DFT results

crystal, case, method, remark, result
"Ir (111), bare", "reaction MoO2Cl2 → MoO2Cl* + Cl* at a full inhibitor layer of (dimethylamino)trimethylsilane (bound by SiMe3(NMe2) → SiC5H14N* + ½ H2; 1.9 per nm²), 1.59 nm² cell, gas at 10 Pa", transition-state theory on rev-vdW-DF2//r2SCAN+rVV10, "not checked against measurements; from a constrained structure, not a true saddle; the inhibitors move aside, over an unknown barrier; the product can fall back, so it assumes a further step that takes 1 s; the top may be a constrained point on the way into the layer; with estimated vibrations", "log10 of the net turnover frequency in s⁻¹ at 250 °C, neglecting competing reactions -3.8; log10 of the net turnover frequency in s⁻¹ at 400 °C, neglecting competing reactions -6.0; log10 of the net turnover frequency in s⁻¹ at 550 °C, neglecting competing reactions -7.3"
amorphous HfO2 surface with 6.7 F atoms per nm², "reaction [C2H6N]* + MoO2Cl2 → Cl* + [C2H6N]MoO2Cl at a full inhibitor layer of (dimethylamino)trimethylsilane (bound by SiMe3(NMe2) + F* → C2H6N* + SiC3H9F; 2.5 per nm²), less one molecule per cell,, 1.19 nm² cell", r2SCAN+rVV10, not checked against measurements; one patch of a glass that a learned potential made; other bonds change too; the slab has a lower form, "reaction energy with the products still adsorbed, referenced to the separated reactants -2.28 eV; ΔE, separated reactants → separated products -0.84 eV"
amorphous WO3 with 4.1 OH/nm² (model of the native oxide on W), "reaction O-H* + Mo(NMe2)4 → O-Mo(NMe2)3* + HNMe2 (Mo(NMe2)4 = tetrakis(dimethylamido)molybdenum), 1.46 nm² cell, gas at 10 Pa", transition-state theory on optB88-vdW//r2SCAN+rVV10, not checked against measurements; one patch of a glass that a learned potential made, activation energy from the local Arrhenius slope for gaseous product desorption at 250 °C 0.89 eV; base-10 logarithm of the product desorption rate constant in s⁻¹ at 250 °C 9.9
bare TiN(100), "reaction RuO4 → RuO3* + O* at a full inhibitor layer of methanesulfonic acid (bound by MeSO3H → CH3SO3* + ½ H2; 5.6 per nm²), 1.78 nm² cell", optB88-vdW//r2SCAN+rVV10, "not checked against measurements; from a constrained structure, not a true saddle; its electronic state is in doubt; the adsorbed precursor is ionized, so this holds only at about one per cell", activation barrier relative to the adsorbed state 4.32 eV
bare Rh(111), "reaction [C6H5N]H* + Ru(EtCp)2 → [C6H5N]Ru(EtCp)* + EtCpH (Ru(EtCp)2 = bis(ethylcyclopentadienyl)ruthenium) at a full inhibitor layer of aniline (bound by aniline → C6H6N* + ½ H2; 3.0 per nm²), 0.99 nm² cell", r2SCAN+rVV10, r2SCAN+rVV10's magnetism here may be an artefact, "interatomic distance between the reacting hydrogen and carbon atoms at the transition state 1.22 angstrom; interatomic distance between the reacting ruthenium and nitrogen atoms at the transition state 2.02 angstrom; interatomic distance between the reacting nitrogen and hydrogen atoms at the transition state 1.53 angstrom; reacting Ru-C distance at the transition state, shortest of 5 2.18 angstrom; longest of 5 reacting Ru–C distances in the TS geometry 3.01 angstrom"
a-SiO2 (4.1 OH/nm²), "tricarbonyl(trimethylenemethane)ruthenium adsorbed on a full inhibitor layer of phenylphosphonic acid (bound by PhPO3H2 + OH* → PC6H6O3* + H2O; 3.4 per nm²), less one molecule per cell,, 1.45 nm² cell, gas at 10 Pa", transition-state theory on ωB97M-V//r2SCAN+rVV10, not checked against measurements; one patch of a glass that a learned potential made; the slab has a lower form; with estimated vibrations, "log10 of the fractional coverage of physisorbed or chemisorbed intact molecules in equilibrium with the gas at 250 °C, not counting reactions -6.0"
"disordered RuO2 layer on Ru(0001), with 3.8 OH per nm² (a model of ruthenium's native oxide)", "reaction HfCp2Cl2 → Hf(C5H5)Cl2* + C5H5* (with further changes of bonds; HfCp2Cl2 = dichlorobis(cyclopentadienyl)hafnium), 1.57 nm² cell, gas at 10 Pa", transition-state theory on r2SCAN+rVV10, "this method missed its lab check on sticking probabilities; a lower path may exist; includes a rearrangement of the surface; one patch of a glass that a learned potential made; other bonds change too; the product can fall back, so it assumes a further step that takes 1 s; with estimated vibrations", "log10 of the net turnover frequency in s⁻¹ at 150 °C, neglecting competing reactions 2.7; log10 of the net turnover frequency in s⁻¹ at 250 °C, neglecting competing reactions 2.8; log10 of the net turnover frequency in s⁻¹ at 350 °C, neglecting competing reactions 0.2; log10 of the net turnover frequency in s⁻¹ at 450 °C, neglecting competing reactions -1.9"
"Co (0001), bare", "tetraisopropoxohafnium adsorbed, 1.47 nm² cell, gas at 10 Pa", transition-state theory on r2SCAN+rVV10, -, "log10 of the fractional coverage of physisorbed or chemisorbed intact molecules in equilibrium with the gas at 250 °C, not counting reactions 0.0"
"Ru (0001), bare", "reaction C11H19O2* + H2O → Hthd + OH* at a full inhibitor layer of 2,2,6,6-tetramethyl-3,5-heptanedione (enol) (bound by Hthd → C11H19O2* + ½ H2; 1.9 per nm²), 1.57 nm² cell", r2SCAN+rVV10, the reference surface relaxed to a lower form, Bader charge on the reacting H atom in the transition state 0.64 e
"Cu (111), bare", "reaction Cu(dmap)2 → C10H23CuN2O2* + H* (by C-H scission; Cu(dmap)2 = bis(1-dimethylamino-2-propoxo)copper), 1.48 nm² cell", RPBE//r2SCAN+rVV10, "r2SCAN+rVV10 missed its lab check on barriers; a lower, reacted state exists", activation barrier relative to the adsorbed state 0.74 eV
"Mo (110), bare", "reaction MoF6 → MoF6* (between the inhibitors) at a full inhibitor layer of trimethoxy(propyl)silane (bound by Si(nPr)(OMe)3 → SiC5H13O2* + CH2O* + ½ H2; 2.0 per nm²), 1.54 nm² cell", rev-vdW-DF2//r2SCAN+rVV10, not checked against measurements; other bonds change too, "reaction energy with the products still adsorbed, referenced to the separated reactants -3.24 eV"
"Si(100)-(2×1), with one H on each dimer atom, carrying the product of Si-H* + RuCp2 → Si-Ru(C5H5)* + CpH", "H2 adsorbed, 1.18 nm² cell", rev-vdW-DF2//r2SCAN+rVV10, not checked against measurements, ΔE_ads for the molecularly adsorbed state (negative = stable) -0.04 eV